HSEsol gives CSi₁₁ in No. 115 a computed smallest direct gap of 0.371 eV.
RPA@r²SCAN gives Hf₆SeS₅ in No. 189 a formation energy of -1.49 eV per atom.